{"compound": "melt-quenched amorphous InGaZnO₄ (quench rate 3 K/ps)", "system": "O atom (bonded to 1 In, 1 Ga and 1 Zn; 2.83 Å from the defect) at an O vacancy holding one H (charge -1; as H on metal; the missing O was bonded to 1 Ga and 2 Zn; nearest metals Ga at 1.8 Å, Zn at 2.0 Å, Zn at 2.7 Å, Ga at 3.0 Å and Ga at 3.3 Å)", "method": "r2SCAN", "remark": "not checked against measurements; a learned potential made the glass; metals trap two of the electrons, and in HSE06 such forms are almost never as stable as charge +1; includes a lasting rearrangement of the glass; without the cell's charged background, about 0.2 eV higher per unit of positive charge; with the core hole its sign may differ", "initial-state O 1s binding-energy shift (relative to its element's mean in the defect-free film) [eV]": 0.20, "initial-state O 1s binding-energy shift (relative to the same atom without the defect) [eV]": 0.42}